Simulation summary

A neutral Pd vacancy in RuPt₄Pd (No. 123) (supercell of 54 atoms) was studied in PBEsol, where its average DOS within approximately ±0.4 eV of the Fermi level equals 1.282 states/eV per atom.
Pd₉Te₁₆N₂ (No. 12) (close dopant pair) was studied in HSE06, where its average DOS within approximately ±0.4 eV of the Fermi level equals 0.376 states/eV per atom.